{"compound": "hexagonal Ba2CuZn(10-10) surface", "space_group": "P63/mmc", "system": "3.9 Å thick film", "method": "PET-OMat-S (machine-learned potential)", "surface energy σ [J/m²]": 0.5}